First-principles data

- Ni3Cu2Al5 in P4/mmm, -1.5% uniaxial strain along [110]: GGA-PBEsol (remark: doubtful: the k-mesh, or the interpolation on it, may be too coarse) density of states within about 0.2 eV of the Fermi level 0.266 states/eV per atom
- C15 SrPt2, on the lattice of BaPt2: r2SCAN meta-GGA density of states within about 0.2 eV of the Fermi level 0.625 states/eV per atom, shear modulus (Hill average) 39.43 GPa, Young's modulus (Hill average) 103.0 GPa, elastic constant C11 132.3 GPa, elastic constant C12 66.28 GPa, elastic constant C44 44.42 GPa